the gas-phase ligand exchange MoO2F2 + Si2H6 → MoH(O)2F + SiH3SiH2F was studied in ωB97X-D3(BJ), where its d(Mo-F) for the reacting bond of reactant 1 equals 1.84 Å, its Mo–F Mayer bond order in the first reactant (reacting bond) equals 0.82, its Hirshfeld charge of Mo in the first reactant equals 1.10 e, its r(Si-H) for the reacting bond of reactant 2 equals 1.49 Å, its second-reactant Mayer bond order for the Si–H bond that undergoes reaction equals 0.95 and its Hirshfeld stockholder charge on the Si atom where the second reactant reacts equals 0.2 e. Within LAK on r²SCAN geometries, an O atom (bonded to 1 Ga and 3 Zn; 2.93 Å from the defect) at an O vacancy (charge 0; the missing O was bonded to 2 Ga and 2 Zn; nearest metals Ga at 1.5 Å, Zn at 1.8 Å, Zn at 1.9 Å, Ga at 2.4 Å and Zn at 3.5 Å) in InGaZnO4 (amorphous, quench rate = 3 K/ps) (remark: such values missed their lab check; a learned potential made the glass) is found to have a ¹⁷O quadrupolar coupling constant C_Q of -3.61 MHz. SiH2I(ads) on Si-terminated t-MoSi2(112) (O precoverage = 12.1 nm⁻²) (slab area 1.24 × 10⁻¹⁴ cm² per cell) was studied in rev-vdW-DF2 (remark: the surface itself rearranges; the layer has a lower arrangement that the search missed; may include a further rebuilding of the surface), where its shortest silicon-silicon bond from adsorbate to surface equals 2.40 Å, its shortest I-Si distance (adsorbate I, surface Si) equals 2.84 Å, its intra-adsorbate Si–H bond length equals 1.49 Å and its intra-adsorbate Si–I bond length equals 2.55 Å. Within ωB97M-V//r²SCAN+rVV10, EtSH adsorbed on α-cristobalite SiO2(101) with 4.9 single silanols per nm² (coverage 0.61 per nm², intact) (remark: the same calculation in r2SCAN+rVV10 missed its lab check) is found to have an adsorption energy E_ads (negative = exothermic) of -0.60 eV. Within transition-state theory on optB88-vdW//r²SCAN+rVV10, the reaction SiH3Me → SiH2Me* + H* (opening one of the surface's Si-Ge bonds; SiH3Me = methylsilane) on Si0.5Ge0.5(100)(2×1) at 1 ML H coverage (one H on each dimer atom) (10 Pa gas pressure, 1.22 nm² cell) (remark: r2SCAN+rVV10 missed its lab check on sticking probabilities; one random arrangement of the alloy; with estimated vibrations) is found to have an Arrhenius activation energy of the reaction from the adsorbed state at 250 °C of 1.79 eV, a log10 of the rate constant from the adsorbed state in s⁻¹ at 250 °C of -4.4, a log10 of the reverse rate constant in s⁻¹ at 250 °C of -4.9 and a log10 of the reaction probability per surface collision at 250 °C of -17.1. The band of the O-H stretch of hydrogen-bonded OH2 bonded to Ga (the 5th highest in wavenumber of 5 such; one mode per cell) on GaN(0001) with OH and H2O coadsorbed in a 3:1 ratio and occupying all top-layer Ga sites (computational cell 1.0 nm² in area) was studied in rev-vdW-DF2 (remark: the slab has an unscreened polarization field), where its band position (harmonic approximation) equals 2560 cm⁻¹. A Hf atom (in Cl3Hf; bonded to 3 Cl, and to 4 Mo of the surface) of the adsorbed product of the step HfCl4 → HfCl3* + Cl* on clean (110) surface of molybdenum (adsorption density 0.89 nm⁻²) was studied in PBEsol ΔSCF on r²SCAN+rVV10 geometries (remark: not checked against measurements; the product may have lower forms; less sure for a transition metal in a compound), where its work-function-corrected Hf 4f7/2 binding energy shift vs. Hf with 4 bonded Cl neighbours in HfCl4 vapour (Φ of the adsorbate-free surface added) equals -3.84 eV. intermediate 1 in the scission of the Si-Ge bond of SiGe (cluster model SiHF2-GeH3) by HF in an aqueous medium (3 further explicit waters, etchant at 1 mol/L, associative path; at this point: adduct) was studied in ωB97M-V/SMD//B3LYP-D4, where its Si(central)–Ge(leaving) Wiberg index equals 0.91, its central Si atomic charge (IAO) equals 1.39 e and its IAO charge on the leaving Ge equals 0.12 e. Within r²SCAN-D4//ωB97X-D3(BJ), the gas-phase ion-pair formation e⁻ + BMe3(NMe3) → BMe2(NMe3)⁺ + CH3⁻ + e⁻ (remark: not checked against measurements) is found to have a thermodynamic threshold energy at 0 K of 8.13 eV. Within PBE0-D3(BJ)//ωB97X-D3(BJ), the reaction Cu(OH)2(g) + e⁻ → Cu(OH)⁻(g) + OH(g) (remark: not checked against measurements; the double hybrid and the other functionals disagree) is found to have a thermodynamic threshold energy at 0 K of 2.05 eV. CH3CH(CH3)CH3/IrAl(110) with mixed Al/Ir termination was studied in RPBE//rev-vdW-DF2 (remark: the same calculation in rev-vdW-DF2 missed its lab check), where its E_ads (negative if bound) equals 0.25 eV and its E_form using CH4 gas and H2 gas as references equals 2.61 eV. Within dielectric-dependent range-separated hybrid r²SCAN, substitutional C at the N site in a freestanding β-ZrNCl monolayer (remark: one charge is never the lowest in HSE06 (negative U); such values missed their lab check) is found to have a (+1/0) charge transition level above the VBM of 1.93 eV, a (+1/0) charge transition level below the CBM of 1.95 eV, a CTL (+1/0) w.r.t. vacuum of -6.04 eV, a (0/-1) charge transition level above the VBM of 1.89 eV, a (0/-1) charge transition level below the CBM of 1.99 eV and a CTL (0/-1) w.r.t. vacuum of -6.08 eV. Within rev-vdW-DF2, the formation of surface-bound cyclopentadiene (C5H6) and H from adsorbed cyclo[CH2CH2CHCHCH] on the Al termination of Al3Ti(110) (remark: not checked against measurements) is found to have a reaction energy at infinite separation of the adsorbed species of 0.37 eV. Within r²SCAN + Boltzmann transport with a constant mean free path, Fe2P-type Pt2Ge (DFT-r2SCAN optimised crystal structure) (remark: this method missed its lab check; the mean Hall coefficient's sign depends on the scattering that is assumed) is found to have a low-field Hall coefficient R0 for H ∥ a at T = 295 K of 5.80 ×10⁻¹⁰ m³/C, an ordinary part of the weak-field Hall coefficient at 295 K for H//c (RH < 0 if electron-like) of -2.44 ×10⁻¹⁰ m³/C and an ordinary Hall coefficient R0 in the weak-field limit at 295 K, averaged over directions (negative for electron-like carriers) of 3.05 ×10⁻¹⁰ m³/C. The reaction OH(surface) + 1/2 F2(g) → F(surface) + 1/2 O2(g) + 1/2 H2(g) on hydroxylated wurtzite ZnO(0001) bearing 5.6 μ-OH per nm², after F replaced 5.5 OH per nm² (periodic surface cell, 1.08 nm² in area) was studied in HSE06//r²SCAN+rVV10 (remark: not checked against measurements; the polar slab has an unscreened field), where its average reaction energy from zero to this coverage equals -0.69 eV. PtLa (space group Cmcm) was studied in r²SCAN + spin-orbit coupling (remark: not checked against measurements), where its (ħω_p,a)² equals 24.6 eV², its squared Drude plasma frequency (ħω_p)² along b equals 15.1 eV² and its squared Drude plasma frequency (ħω_p)² along c equals 31.8 eV².